[DFT (r2SCAN)] MnAc2O5 in Pnma, temperature: 500: Γ_4ph/Γ_total of heat-carrying phonons at 500 K (r2SCAN, BTE) = 13.2 %, MFP below which phonons contribute 50% of κ_lat at 500 K (r²SCAN, BTE) = 3.8 nm